With transition-state theory on r²SCAN+rVV10, we obtain for the reaction Ru(tmm)(CO)3 → C7H5O3Ru* + H* (by C-H scission; Ru(tmm)(CO)3 = tricarbonyl(trimethylenemethane)ruthenium) at a full inhibitor layer of 1-octanethiol (bound by OctSH → C8H17S* + ½ H2; 5.7 per nm²) on Ru (0001), bare (1.57 nm² surface unit cell, gas-phase pressure of 10 Pa) (remark: not checked against measurements; from a constrained structure, not a true saddle; the final products' energy is unknown; the inhibitors move aside, over an unknown barrier; with estimated vibrations) a log10 of the net rate per site in s⁻¹ at 150 °C, for this reaction in the absence of competing ones of -57.0, a log10 of the net rate per site in s⁻¹ at 250 °C, for this reaction in the absence of competing ones of -46.3 and a log10 of the net rate per site in s⁻¹ at 350 °C, for this reaction in the absence of competing ones of -39.1.

Calculations on SiH3Cl adsorbed on amorphous HfO2 with 6.7 OH per nm² (1.19 nm² cell) with r²SCAN+rVV10 (remark: not checked against measurements; one patch of a glass that a learned potential made) yield a non-dissociative adsorption energy (negative if bound) of -0.68 eV.

With optB88-vdW//r²SCAN+rVV10, we obtain for MoCl5 adsorbed on a full inhibitor layer of aniline (bound by aniline → C6H6N* + ½ H2; 3.9 per nm²), less one molecule per cell, on (2×1) oxygen-covered Mo(110) surface (½ ML in threefold sites) (simulation cell cross-section 1.82 nm²) (remark: not checked against measurements; the adsorbed precursor is ionized, so this holds only at about one per cell) a non-dissociative adsorption energy (negative if bound) of -1.32 eV.

With transition-state theory on ωB97M-V//r²SCAN+rVV10, we obtain for the reaction CCTBA → Co2(CO)5(C6H10)* + CO (CCTBA = dicobalt hexacarbonyl tert-butylacetylene) on methyl-terminated amorphous SiO2 with residual OH (2.8 Si-CH3 and 1.4 OH per nm²), a model of SiOCH (1.45 nm² surface unit cell, gas-phase pressure of 10 Pa) (remark: r2SCAN+rVV10 missed its lab check on sticking probabilities; from a constrained structure, not a true saddle; its electronic state is in doubt; one patch of a glass that a learned potential made; the slab may have a lower form; with estimated vibrations) a log10 of the net rate per site in s⁻¹ at 150 °C, for this reaction in the absence of competing ones of -10.1, a log10 of the net rate per site in s⁻¹ at 250 °C, for this reaction in the absence of competing ones of -8.8, a log10 of the net rate per site in s⁻¹ at 350 °C, for this reaction in the absence of competing ones of -7.9 and a log10 of the net rate per site in s⁻¹ at 450 °C, for this reaction in the absence of competing ones of -7.2.

Calculations on the reaction Ru(tmm)(CO)3 → C7H5O3Ru* + H* (by C-H scission; Ru(tmm)(CO)3 = tricarbonyl(trimethylenemethane)ruthenium) at a full inhibitor layer of butanethiol (bound by BuSH → C4H9S* + ½ H2; 6.1 per nm²) on W (110), bare (1.48 nm² surface unit cell, gas-phase pressure of 10 Pa) with transition-state theory on rev-vdW-DF2//r²SCAN+rVV10 (remark: not checked against measurements; a structure isn't fully relaxed; from a constrained structure, not a true saddle; with estimated vibrations) yield an Arrhenius parameter E_a for the rate constant from the adsorbed state at 250 °C of 4.61 eV, a log k (base 10, k in s⁻¹) for the surface reaction from the adsorbed state at 250 °C of -34.0 and a log10 of the probability of reaction per gas-surface collision at 250 °C of -50.2.

Calculations on H2 adsorbed on TiN(111) with 1 ML of O in the next N positions and H on 1/3 of the O, holding the O-WF5* left by O-H* + WF6 → O-WF5* + HF (0.93 nm² surface unit cell, gas-phase pressure of 10 Pa) with transition-state theory on optB88-vdW//r²SCAN+rVV10 (remark: not checked against measurements) yield a log10(θ) at adsorption-desorption equilibrium for the intact molecule, 250 °C, reactions ignored of -6.8.

Calculations on the reaction SiH2Cl2 → SiH2Cl* + Cl* (with one of the surface's OH pulled off it and onto the Si, so that the unit has no bond to the surface) on amorphous Al2O3 with 7.2 OH per nm² (1.11 nm² cell) with HSE06-D3(BJ)//r²SCAN+rVV10 (remark: not checked against measurements; a product has no bond to the surface, and might desorb; one patch of a glass that a learned potential made; other bonds change too; the slab has a lower form) yield a reaction energy with the products still adsorbed, referenced to the separated reactants of -1.13 eV.

Calculations on the reaction Hf(MeCp)2Me2 → C14H19Hf* + H* (by C-H scission; Hf(MeCp)2Me2 = dimethylbis(methylcyclopentadienyl)hafnium) at a full inhibitor layer of butanethiol (bound by BuSH → C4H9S* + ½ H2; 6.1 per nm²), less one molecule per cell, on bare Cu(111) (1.48 nm² cell, gas at 10 Pa) with transition-state theory on optB88-vdW//r²SCAN+rVV10 (remark: not checked against measurements; an unconfirmed saddle; with estimated vibrations) yield an Arrhenius parameter E_a for the rate constant from the adsorbed state at 250 °C of 2.96 eV, a log k (base 10, k in s⁻¹) for the surface reaction from the adsorbed state at 250 °C of -14.4 and a log10 of the probability of reaction per gas-surface collision at 250 °C of -25.1.

With transition-state theory on rev-vdW-DF2//r²SCAN+rVV10, we obtain for the reaction aniline → C6H6N* + H* (by C-H scission, on the surface's metal atoms) on clean c-TaN(100), distorted (1.54 nm² surface unit cell, gas-phase pressure of 10 Pa) (remark: this method missed its lab check on sticking probabilities; a structure isn't fully relaxed; assumes that the H is carried off; its electronic state is in doubt; the ideal slab's distortion is peculiar to this cell) a log10 of the net rate per site in s⁻¹ at 150 °C, for this reaction in the absence of competing ones of -1.4, a log10 of the net rate per site in s⁻¹ at 250 °C, for this reaction in the absence of competing ones of 1.5, a log10 of the net rate per site in s⁻¹ at 350 °C, for this reaction in the absence of competing ones of 3.4 and a log10 of the net rate per site in s⁻¹ at 450 °C, for this reaction in the absence of competing ones of 4.1.

Calculations on the reaction N-H* + Cu(dmap)2 → N-Cu(dmap)* + Hdmap (Cu(dmap)2 = bis(1-dimethylamino-2-propoxo)copper) on amorphous Si3N4 with surface densities of 4.3 NH2 and 4.3 NH per nm² (2.33 nm² surface unit cell, gas-phase pressure of 10 Pa) with transition-state theory on optB88-vdW//r²SCAN+rVV10 (remark: r2SCAN+rVV10 missed its lab check on sticking probabilities; its edge-sharing tetrahedra may be unusually reactive; one patch of a glass that a learned potential made; the slab has a lower form) yield a log10 of the net rate per site in s⁻¹ at 150 °C, for this reaction in the absence of competing ones of 0.4, a log10 of the net rate per site in s⁻¹ at 250 °C, for this reaction in the absence of competing ones of 2.6, a log10 of the net rate per site in s⁻¹ at 350 °C, for this reaction in the absence of competing ones of 2.6 and a log10 of the net rate per site in s⁻¹ at 450 °C, for this reaction in the absence of competing ones of 2.1.